DFT results

We ran DD-r2SCAN on a technetium dopant on a zirconium site (Tc_{Zr}) in baddeleyite (ZrO2) (total magnetic moment 2 μB for q = -3 and 1 μB for q = -4, metastable configuration at q = -4) (remark: one charge is never the lowest (negative U); the spin is unsure) and found that its (3-/4-) charge transition level above the VBM is 5.84 eV and its (3-/4-) charge transition level below the CBM is 0.17 eV.
We ran r2SCAN meta-GGA on a defect pair of a niobium dopant on a hafnium site and a strontium dopant on a hafnium site (Nb_{Hf}–Sr_{Hf}) in monoclinic HfO2 (minimum-energy configuration at every charge state) (remark: the pair may not be bound; not checked against measurements) and found that its (2-/3-) charge transition level above the VBM is 4.29 eV, its d(ET − EV)/dp, -2/-3 level is 35 meV/GPa and its pressure dependence of the (-2/-3) level depth below EC, d(EC − ET)/dP is -30 meV/GPa.
We ran HISS on a defect pair of a silicon antisite on the nitrogen site and hydrogen in an interstitial position (Si_{N}–H_{i}) in β-Si3N4 (3-coordinate N site, mean N–Si bond length 1.73 Å, spin-only moments 0 μB (charge +2) and 1 μB (charge +1), charge +1 in a higher-lying local minimum) (remark: one charge is never the lowest (negative U); the pair isn't bound at some charges; this method missed its lab check) and found that its (2+/+) charge transition level above the VBM is 3.53 eV and its (2+/+) charge transition level below the CBM is 3.09 eV.
When a fluorine dopant on an oxygen site (F_{O}) in ZrHfO4 (Pc) (O position, neighbour shell 1 Hf + 2 Zr averaging 2.11 Å, spin moment 0 μB at q = +1, 1 μB at q = 0, metastable at q = +1) is calculated with HISS (remark: this method missed its lab check), the (+/0) charge transition level above the VBM is 5.91 eV and the (+/0) charge transition level below the CBM is 0.58 eV.
We ran DD-r2SCAN on a rhenium dopant on a gallium site (Re_{Ga}) in zinc-blende GaAs (minimum-energy configuration at every charge state) and found that its (+/0) charge transition level above the VBM is 0.30 eV, its d(ET − EV)/dp, +1/0 level is -15 meV/GPa and its pressure dependence of the (+1/0) level depth below EC, d(EC − ET)/dP is 129 meV/GPa.
When Ca on Al's site next to a vacancy of Al in wurtzite AlN (P63mc) (net spin 1 μB at charge +1 and 0 μB at charge 0) is calculated with DD-r2SCAN (remark: the same atoms are lower as another defect), the (+/0) charge transition level above the VBM is 1.94 eV and the (+/0) charge transition level below the CBM is 4.71 eV.
We ran HSE06 hybrid DFT on a neighbouring pair of C_Se substitutions in the same Se sublayer of a free-standing 2H-WSe2 monolayer (remark: such values missed their lab check) and found that its (+/0) charge transition level above the VBM is -0.23 eV, its (+/0) charge transition level below the CBM is 2.31 eV, its vacuum-referenced (+1/0) charge transition level is -5.71 eV, its (0/-) charge transition level above the VBM is 1.21 eV, its (0/-) charge transition level below the CBM is 0.87 eV and its vacuum-referenced (0/-1) charge transition level is -4.27 eV.
When Sb adatom on a freestanding GaSe monolayer is calculated with r2SCAN+rVV10 (remark: such values missed their lab check), the (2+/+) charge transition level above the VBM is -0.80 eV, the (2+/+) charge transition level below the CBM is 3.39 eV, the vacuum-referenced (+2/+1) charge transition level is -6.88 eV, the (+/0) charge transition level above the VBM is 0.90 eV, the (+/0) charge transition level below the CBM is 1.69 eV and the vacuum-referenced (+1/0) charge transition level is -5.18 eV.